Calculated properties

MnFeCo in Fmm2, (100) surface, 6.8 Å film / PBEsol / work function Φ 4.1 eV
tetragonal CuO in P42/mmc, No. 131, (101) surface, slab thickness = 10.1 Å / PBE+D3(BJ) / work function Φ 5.4 eV; vs experiment: CuO (C2/c): work function 5.34 eV (photoemission)